At the DFT-PBEsol level, substitutional Pd on the W site at the 1/2⟨111⟩ edge dislocation in W in Im3̄m (b = 1/2⟨111⟩, line direction ⟨112⟩, slip plane (110), defect spacing of 7.7 Å along the line) shows a core-centre distance of the minimum-energy site of 0.7 Å.